DFT results

| crystal | space group | functional | calculated band gap [eV] |
|---|---|---|---|
| Ba(SCN)2 | C2/c | DD-r²SCANH with spin-orbit coupling | 6.56 |